We ran r2SCAN+U shifted to the HSE06 gap on orthorhombic MgNiSnO(PO4)2 in #62 and found that its onset of direct absorption at 1 per μm is 5.86 eV, its computed onset above band gap is 1.24 eV, its onset of direct absorption at 10 per μm is 6.40 eV, its direct absorption at 589 nm is 0.00 per μm and its efficiency of an ideal solar cell 0.5 μm thick by direct absorption is 0.0 %.